DFT results

BEEF-vdW gives the (11-20) surface of SrMgAg2Zn2 [P-3m1] (9.0 Å film) a work function of 3.76 eV. r2SCAN gives the Ni<sub>3</sub>Cu<sub>7</sub>(010) surface [C2/m] (3.5 Å thick film) a work function of 4.86 eV. rev-vdW-DF2 predicts that the ScHfSn(100) surface [P4/nmm] (12.5 Å thick film) has a work function of 3.93 eV. HSE06 gives the CuGe(11-20) surface [P6<sub>3</sub>/mmc] (11.3 Å thick film) a work function of 4.59 eV. PBEsol gives the Ti<sub>3</sub>Rh(001) surface [Cmcm] (13.1 Å thick film) a work function of 4.28 eV. PBEsol gives the CaMgAu<sub>2</sub>(11-20) surface [R-3m] (11.6 Å thick film) a work function of 3.54 eV. PBEsol gives the Hf<sub>3</sub>TaNb<sub>2</sub>C<sub>6</sub>(010) surface [C2/m] (14.4 Å thick film) a work function of 3.70 eV. HSE06 gives the (110) surface of Sc8AgGa2 [C2/m] (13.3 Å film) a work function of 3.28 eV. r²SCAN+SOC predicts that the Ta<sub>2</sub>Al(101) surface [I4/mcm] (5.9 Å thick film) has a work function of 4.22 eV. LDA gives the Nb<sub>2</sub>Ni(100) surface [I4/mcm] (12.3 Å thick film) a work function of 3.92 eV. r²SCAN+SOC gives the VPt<sub>2</sub>Pd<sub>6</sub>(100) surface [Fmmm] (5.8 Å thick film) a work function of 4.86 eV. PBEsol predicts that the MnN(110) surface [I4/m] (15.8 Å thick film) has a work function of 5.38 eV. r2SCAN gives the Ni<sub>2</sub>Se<sub>3</sub>(0001) surface [R-3c] (5.2 Å thick film) a work function of 5.58 eV. r2SCAN gives the Ir<sub>3</sub>Co<sub>4</sub>(11-20) surface [R3m] (3.9 Å thick film) a work function of 4.56 eV. SCAN+rVV10 predicts that the B2 ScIr(110) surface (11.3 Å thick film) has a work function of 4.41 eV. r²SCAN+D4+SOC predicts that the BaGa(100) surface [I4/mmm] (3.7 Å thick film) has a work function of 3.41 eV. r2SCAN gives the Ru<sub>4</sub>Rh<sub>3</sub>(0001) surface [P6<sub>3</sub>/m] (4.3 Å thick film) a work function of 5.08 eV. OFR2 gives an atomically thin sheet of AgGeSeS<sub>2</sub> [C2/m] (thickness of 2 layers) a work function of 5.44 eV. HSE06 gives the W<sub>6</sub>Ag(10-10) surface [R-3] (3.4 Å thick film) a work function of 4.73 eV. r²SCAN+rVV10 gives the Ca<sub>2</sub>Ni<sub>2</sub>Zn(100) surface [Immm] (6.1 Å thick film) a work function of 3.31 eV. r2SCAN gives the CaAu<sub>2</sub>In(10-10) surface [P6<sub>3</sub>/mmc] (12.2 Å thick film) a work function of 3.48 eV. LDA gives the TiZn<sub>6</sub>(0001) surface [R-3m] (13.8 Å thick film) a work function of 3.01 eV. r²SCAN+SOC gives the Hf<sub>5</sub>In(110) surface [P4/mmm] (8.8 Å thick film) a work function of 3.92 eV. PBEsol gives the Co<sub>8</sub>Au(001) surface [I4/mmm] (3.5 Å thick film) a work function of 4.90 eV.